reaction CoCp(CO)2* → Co(cyclo[CCHCHCHCH])(CO)2* + H* on Co/Si-terminated CoSi(100) precovered with 20.5 Co per nm², surface cell area 1.56 nm²; RPBE//rev-vdW-DF2 (remark: may include the slab's own magnetism); energy of the transition state relative to the gas-phase reactant 0.22 eV
splitting of surface-bound SiHCl3 into adsorbed SiCl3 and one hydrogen adatom on the silicon-terminated (110) face of Mo3Si precovered with 16.3 oxygen atoms per square nanometer, surface cell area 1.35 nm²; optB88-vdW//rev-vdW-DF2 (remark: the same calculation in rev-vdW-DF2 missed its lab check on clean surfaces' barriers; the surface itself rearranges; counts from the reactant's rearranged layer; the top may be too high, as its layer is in a higher form than the reactant's; the search may have missed a lower arrangement of the layer; may include a further rebuilding of the surface; only an estimate, as no saddle converged); energy of the transition state relative to the gas-phase reactant 0.59 eV
O loss from adsorbed HCOOH to give CHOH* and O* on Ru(10-15) after preadsorption of 1.8 C5H5 per nm², surface cell area 1.69 nm²; RPBE//rev-vdW-DF2 (remark: any barrier to entering the layer is left out); energy of the transition state relative to the gas-phase reactant 0.47 eV
the reaction Co(CO)4* → Co(CO)3* + CO* on Al/Co-terminated CoAl(110) precovered with 17.6 Co per nm², 0.91 nm² cell; optB88-vdW//rev-vdW-DF2 (remark: the same calculation in rev-vdW-DF2 missed its lab check on clean surfaces' barriers); energy of the transition state relative to the gas-phase reactant -3.80 eV
cleavage reaction N2H4(a) → 2 NH2(a) on the CO-covered Ir(111) facet (7.8 CO per square nanometre), surface cell area 1.03 nm²; r²SCAN+rVV10//rev-vdW-DF2 (remark: the same calculation in rev-vdW-DF2 missed its lab check on clean surfaces' barriers; the layer rearranges into a higher form than its reference, and a lower one may exist; any barrier to entering the layer is left out; the saddle is mainly another motion than the bond's breaking); energy of the transition state relative to the gas-phase reactant -1.03 eV
SiClF3* dissociation into SiF3* and Cl* on the Si-terminated (112) surface of tetragonal WSi2 with 9.6 preadsorbed F atoms per nm², surface cell area 1.24 nm²; r²SCAN+rVV10//rev-vdW-DF2 (remark: the same calculation in rev-vdW-DF2 missed its lab check on clean surfaces' barriers; the barrier may be too high, as the path starts above the reactants' lowest state; the surface itself rearranges; the layer rearranges into a higher form than its reference, and a lower one may exist; may include a further rebuilding of the surface); energy of the transition state relative to the gas-phase reactant 1.87 eV; energy of the transition state less that on the clean surface, both relative to the gas 1.59 eV
the reaction H2* → 2 H* on Si-terminated MnP-type RhSi(011) (axes b < a < c) precovered with 15.2 H per nm², 1.58 nm² cell; RPBE//rev-vdW-DF2 (remark: any barrier to entering the layer is left out); energy of the transition state relative to the gas-phase reactant 0.44 eV
reaction Pt(CH3)3(Cp)* → Pt(CH3)2(Cp)* + CH3* on Si-terminated PtSi(011) (axes b < a < c) precovered with 15.8 Si per nm², surface cell area 1.58 nm²; RPBE//rev-vdW-DF2 (remark: the surface itself rearranges; the search may have missed a lower arrangement of the layer); energy of the transition state relative to the gas-phase reactant 1.00 eV
reaction TiCpCl3* → Ti(cyclo[CCHCHCHCH])Cl3* + H* on Al-terminated γ-TiAl(110) precovered with 6.6 H per nm², surface cell area 1.37 nm²; optB88-vdW//rev-vdW-DF2 (remark: the same calculation in rev-vdW-DF2 missed its lab check on clean surfaces' barriers; the layer has a lower arrangement that the search missed; counts from the reactant's rearranged layer; the top may be too high, as its layer is in a higher form than the reactant's); energy of the transition state relative to the gas-phase reactant -0.60 eV
Si2H6* → SiH3SiH2* + H* reaction on tmm-precovered (2.1 tmm/nm²) RuSi(110) of CsCl type with Ru/Si termination, 0.97 nm² cell, tmm: trimethylenemethane; rev-vdW-DF2 (remark: this method missed its lab check on clean surfaces' barriers); energy of the transition state relative to the gas-phase reactant -2.14 eV; energy of the transition state less that on the clean surface, both relative to the gas 0.18 eV
the reaction NH3* → NH2* + H* on Mo(110) precovered with 2.3 acac per nm², 1.75 nm² cell, acac: acetylacetonate; rev-vdW-DF2 (remark: this method missed its lab check on clean surfaces' barriers; the layer has a lower arrangement that the search missed; any barrier to entering the layer is left out); energy of the transition state relative to the gas-phase reactant -0.25 eV
reaction NiCp2* → Ni(Cp)* + (Cp)* on Ni/Si-terminated NiSi(111) precovered with 7.8 Ni per nm², surface cell area 1.54 nm²; r²SCAN+rVV10//rev-vdW-DF2 (remark: the same calculation in rev-vdW-DF2 missed its lab check on clean surfaces' barriers); energy of the transition state relative to the gas-phase reactant -3.29 eV
dissociation of adsorbed Si2H6 into SiH3SiH2* and H* on Si-terminated MoSi2(112) (tetragonal phase) bearing 4.0 PF3 per nm², surface cell area 1.24 nm²; r²SCAN+rVV10//rev-vdW-DF2 (remark: the same calculation in rev-vdW-DF2 missed its lab check on clean surfaces' barriers; the layer has a lower arrangement that the search missed; the surface itself rearranges; counts from the reactant's rearranged layer; the top may be too high, as its layer is in a higher form than the reactant's; the search may have missed a lower arrangement of the layer); energy of the transition state relative to the gas-phase reactant -0.08 eV
HCOOH* dissociating to CHOH* + O* on Rh(111) at 2.5 Me-amd/nm², 1.57 nm² cell, Me-amd: N,N'-dimethylacetamidinate; optB88-vdW//rev-vdW-DF2 (remark: the same calculation in rev-vdW-DF2 missed its lab check on clean surfaces' barriers; the barrier may be too high, as the path starts above the reactants' lowest state; any barrier to entering the layer is left out); energy of the transition state relative to the gas-phase reactant 0.11 eV
Al(N(CH3)2)2(C5H5)_ads → Al(N(CH3)2)2_ads + C5H5_ads on the Al-terminated NiAl (100) surface; rev-vdW-DF2 (remark: this method missed its lab check); energy of the transition state relative to the gas-phase reactant -3.21 eV
dissociation of adsorbed SiBr3I into SiBr3* and I* on Si-terminated Mo5Si3(110); RPBE//rev-vdW-DF2 (remark: DFT didn't follow the whole path); energy of the transition state relative to the gas-phase reactant 0.53 eV
the reaction Al(iPr-amd)I2* → Al(iPr-amd)I* + I* on Al/Cu-terminated θ-CuAl2(101), iPr-amd: N,N'-diisopropylacetamidinate; RPBE//rev-vdW-DF2 (remark: the top lies below the separated reactants or products); energy of the transition state relative to the gas-phase reactant 0.60 eV
AlCl3(ad) → AlCl2(ad) + Cl(ad) on Al/Sc-terminated Al3Sc(111) precovered with N(CH3)2 at 4.3 × 10¹⁴ cm⁻², surface cell area 1.16 nm²; rev-vdW-DF2 (remark: this method missed its lab check on clean surfaces' barriers; the saddle has no imaginary mode on a rigid slab; the surface itself rearranges); energy of the transition state relative to the gas-phase reactant -0.97 eV
dissociation of adsorbed SiBrCl3 into adsorbed SiBrCl2 and adsorbed Cl on the Si-terminated (021) surface of ZrSi2 (c < a < b setting); RPBE//rev-vdW-DF2 (remark: DFT didn't follow the whole path); energy of the transition state relative to the gas-phase reactant 0.87 eV
splitting of surface-bound SiH3CH3 into adsorbed SiH2CH3 and one hydrogen adatom on the silicon-terminated (10-12) face of NbSi2 precovered with 5.2 iodine atoms per square nanometer, surface cell area 1.53 nm²; r²SCAN+rVV10//rev-vdW-DF2 (remark: the same calculation in rev-vdW-DF2 missed its lab check on clean surfaces' barriers; the surface itself rearranges; the layer rearranges into a higher form than its reference, and a lower one may exist; any barrier to entering the layer is left out); energy of the transition state relative to the gas-phase reactant -0.40 eV
reaction SiCl3N(C(CH3)(NCH3))(CH3)* → Me-amd* + SiCl3* on Sc/Si-terminated ScSi(010) (axes c < a < b), Me-amd: N,N'-dimethylacetamidinate; optB88-vdW//rev-vdW-DF2 (remark: the same calculation in rev-vdW-DF2 missed its lab check; only an estimate, as no saddle converged; a reactant or product has no intact minimum); energy of the transition state relative to the gas-phase reactant -1.92 eV
H elimination from adsorbed Si3H8 to adsorbed SiH3SiHSiH3 on Si-terminated IrSi(011) (lattice axes b < a < c) carrying 8.9 Cl/nm², surface cell area 1.57 nm²; optB88-vdW//rev-vdW-DF2 (remark: the same calculation in rev-vdW-DF2 missed its lab check on clean surfaces' barriers; any barrier to entering the layer is left out); energy of the transition state relative to the gas-phase reactant 0.22 eV
elementary step Al(N(CH3)2)2(EtCp)(ads) → Al(N(CH3)2)2(ads) + EtCp(ads) on Ni2Al3(10-11) (Al termination); RPBE//rev-vdW-DF2; energy of the transition state relative to the gas-phase reactant -0.68 eV
the reaction Co(tmeda)Cl2* → CoCl2* + tmeda* on Si-terminated CoSi2(111) precovered with 16.1 Si per nm², 1.49 nm² cell, tmeda: tetramethylethylenediamine; optB88-vdW//rev-vdW-DF2 (remark: the same calculation in rev-vdW-DF2 missed its lab check on clean surfaces' barriers; only an estimate, as no saddle converged; a reactant or product has no intact minimum); energy of the transition state relative to the gas-phase reactant -1.53 eV